According to GGA-PBEsol, the GaAl$_{3}$O$_{6}$(11-20) surface [R-3] (9.7 Å thick) has a surface energy of 1.75 J/m2. According to GGA-PBE, the Pt$_{4}$InSb(010) surface [C2/m] (5.9 Å thick) (remark: doubtful: it includes the strain energy of another functional's geometry) has a surface energy of 1.26 J/m2. According to PBE+U, the Sr$_{2}$HfTiO$_{6}$(100) surface [I4/m] (8.5 Å thick) (remark: doubtful: it includes the strain energy of another functional's geometry) has a surface energy of 1.22 J/m2. According to PET-OMAD-S (machine-learned potential), the RuGe(110) surface [Pm-3m] (10.6 Å thick) has a surface energy of 1.34 J/m2.